First-principles data

According to r²SCAN+rVV10, tetragonal Al7Cs2Ir9Sb2 (P4/nmm) has a volume of 20.4 Å³ per atom. At the r2SCAN meta-GGA level, trigonal caesium nitrite (P3_121) shows a volume of 20.1 Å³ per atom.